First-principles data

| crystal | system | method | remark | XPS chemical shift of O 1s vs. O bonded to 2 H in H₂O(g) [eV] |
|---|---|---|---|---|
| amorphous InGaZnO4 with 6.9 OH per nm² | O atom (in AlClHO; bonded to H and Al, and to Zn of the surface) of the adsorbed product of the step O-AlCl2* + H2O → O-AlCl(OH)* + HCl (earlier: AlCl3 monomer binds at O-H and loses Cl as HCl), coverage 0.86 per nm² | PBEsol ΔSCF on r2SCAN+rVV10 geometries | not checked against measurements; one small patch, and a learned potential made the glass; the surface is metastable, as it has a lower form; the product may have lower forms | -3.28 |